Calculated properties

We ran r2SCAN on Bi substituting for Pt in SnPtS3Se in C2/m (1 in 8) and found that its substitution energy is 1.19 eV.
In experiments on Fe5Si3 (P63/mcm), the ordered moment is 1.55 μB (Mn5Si3 type, for Fe, other of two inequivalent Fe sites). We ran AM05 on Fe5Si3 in P63/mcm and found that its electronic density of states near the Fermi level (within about 0.4 eV) is 0.946 states/eV per atom, its spin polarisation near the Fermi level is -33.22 % and its highest spin magnetic moment among all atomic sites is 1.673 μ_B.
When a neutral strontium interstitial in orthorhombic strontium molybdenum vanadium oxide (Sr₄MoVO₈) in Cmmm (28-atom cell, from the pure elements) is calculated with r2SCAN (remark: doubtful), the defect formation energy is 3.73 eV.
When tetragonal Cd₂ZnSeTe₂(100) in I4̄m2 (11.0 Å film) is calculated with rVV10, the VBM depth below vacuum is 5.30 eV.
When monoclinic V-Au compound V₂Au(001) in C2/m (5.9 Å film) is calculated with GAM, the work function φ is 4.54 eV.
When antimony on the cadmium site in tetragonal magnesium cadmium zinc oxide (Mg₂CdZn₂O₅) in I4̄m2 (1 in 5) is calculated with PBEsol+D3 (remark: doubtful: it includes the strain energy of another functional's geometry), the substitution energy is 1.55 eV.
When a (100) slab of tetragonal sodium magnesium aluminum sulfide (NaMg₂AlS₄) in I4̄2m (9.0 Å film) is calculated with PBEsol, the VBM depth below vacuum is 6.12 eV.
We ran HSE06 on gallium on the arsenic site in hexagonal Ca₃AsP₂ in P6̄2m (1 in 6) (remark: doubtful: it includes the strain energy of another functional's geometry) and found that its substitution energy is 2.15 eV.
We ran r2SCAN on the (11-20) surface of LaNiCuGa in R3m (4.2 Å film) and found that its average nearest-neighbour interatomic distance is 2.519 angstrom, its slab thickness between the outermost nuclei is 2.172 angstrom and its smallest interatomic separation is 2.352 angstrom.
When a neutral niobium interstitial in triclinic magnesium niobium oxide (Mg₂Nb₂O₇) in P1̄ (44-atom cell, from the pure elements) is calculated with AM05 (remark: doubtful: it includes the strain energy of another functional's geometry), the defect formation energy is 1.77 eV.
When calcium on the strontium site in monoclinic strontium tungsten silver oxide (Sr₂WAgO₆) in C2/m (1 in 6) is calculated with HSEsol (remark: doubtful: the cells may differ in a second way, such as a distortion that only some of them made, so their differences needn't come from the stated change), the electronic density of states near the Fermi level (within about 0.4 eV) is 0.144 states/eV per atom.
We ran r2SCAN on neutral antisite manganese on the gold sublattice (site 3 of 5) in tetragonal Mn-Au-Ag compound MnAu₁₂Ag₃ in P4/mmm (32-atom cell, from the pure elements) and found that its defect formation energy is -0.52 eV.